| crystal | space group | system | method | remark | result |
|---|---|---|---|---|---|
| LiNbO3-type zinc metagermanate | R3c, rhombohedral | 3 GPa | TPSSh | - | calculated lowest direct bandgap 3.110 eV |
| Pb4SnS3Se2 | I4/mmm | +3.6% biaxial strain in the (110) plane | r²SCAN | - | average volume per atom 29.3 Å³ per atom |
| CaCu | P63/mmc, hexagonal | - | PBEsol | doubtful | N(E) within ~0.2 eV of E_F 0.532 states/eV per atom |
| Ag3Sn5 | Pmmm, orthorhombic | - | optB88-vdW | doubtful: it includes the strain energy of another functional's geometry | heat of formation 0.09 eV/atom |
| TiNiCo2 | P4/mmm | at 5 GPa | PBEsol | - | volumetric strain -2.210 % |
| CrNiSn | F-43m, cubic | - | PBEsol | not the ground state | lowest zone-center optical phonon frequency (negative if imaginary) 190.4 cm⁻¹ |
| Ni9Sn2Zn | P4/mmm, tetragonal | - | PET-OMat-S (machine-learned potential) | - | shear modulus (VRH average) 69.97 GPa; Hill-averaged Young's modulus 184.2 GPa; elastic constant C11 229.3 GPa; elastic constant C12 132.4 GPa; elastic constant C13 140.6 GPa; elastic constant C33 220.5 GPa |
| AlHfIr2 | Fm-3m, cubic | - | AM05 | - | average volume per atom 15.4 Å³ per atom |
| Fe14AlPb | Cmmm | on the lattice of Fe14AlGe | GAM | - | calculated E_g 0.00 eV |
| Mg2Cd2Zn3S7 | Cm | - | AM05 | - | hole conductivity effective mass (directional harmonic mean) 0.485 m₀ |
| Hg2P4PbSi | I-4, tetragonal | - | PET-OMAD-S+D3(BJ) (machine-learned potential) | - | B_0 74 GPa |
| Bi2FeO6Sr | R3, rhombohedral | collinear up-up-down state | MS-B86bl | - | calculated E_g 0.29 eV |
| Ni7Zr | P-6m2, hexagonal | - | PBEsol | - | average volume per atom 11.5 Å³ per atom |
| CoCu3Pt4 | I4/mmm, tetragonal | - | r²SCAN | - | magnetic moment 0.00 Bohr magnetons per atom |
| Ga2MnNi3 | P-3m1, trigonal | collinear up-up-down state | AM05 | - | magnetic moment 0.22 Bohr magnetons per atom |
| Ba2HfOS3 | Immm, orthorhombic | - | vdW-DF-cx | - | lowest zone-center optical phonon frequency (negative if imaginary) -29.49 cm⁻¹ |